DFT results

- VSi2 [P6_222, hexagonal], nitrogen trapped by the silicon vacancy, N next to 1 Si and 3 V: r2SCAN (remark: not checked against measurements) Eb of interstitial N to the vacancy (no ZPE, Eb > 0 for attraction) 1.41 eV, E_bind(N_i–vacancy) incl. ZPE (attraction positive) 1.44 eV